Simulation summary

Formula  Symmetry  Functional  Result  expt.
intermetallic RuMo  P-6m2  DFT (PBEsol)  mass density 11.43 g/cm3; nearest-neighbor distance averaged over all atoms 2.711 Å; cell length a 2.740 Å; unit-cell parameter c 4.403 Å; ⟨d⟩ from the Mo site to its 12 NNs 2.726 Å  -
Nb  -  DFT (PBEsol)  mass density 8.865 g/cm3; nearest-neighbor distance averaged over all atoms 2.828 Å; cell length a 3.265 Å; ⟨d⟩ from the Nb site to its 8 NNs 2.828 Å  density 8.58 g/cm³ (bcc), a = 3.299 Å (bcc)
intermetallic NiCuIn  I4mm  DFT (PBEsol)  mass density 9.481 g/cm3; nearest-neighbor distance averaged over all atoms 2.569 Å; cell length a 3.128 Å; unit-cell parameter c 8.485 Å; ⟨d⟩ from the In site to its 14 NNs 2.816 Å  -
intermetallic Au2PdSn  P-6m2  DFT (PBEsol)  mass density 12.69 g/cm3; ⟨d⟩ from the Pd site to its 6 NNs 2.735 Å  -